DFT results

Formula; Case; Method; Remark; +1/0 CTL referenced to the 4H-SiC VBM [eV]; 0/-1 CTL referenced to the 4H-SiC VBM [eV]
a Si dangling bond (backed by two C and one N) near the interface of nitrided SiO2 on 4H-SiC(11-20); 0.7 Å into the 4H-SiC from interface 1; HISS; "one site in one model; the same calculation in HSE06 failed its lab check"; 1.64; 3.22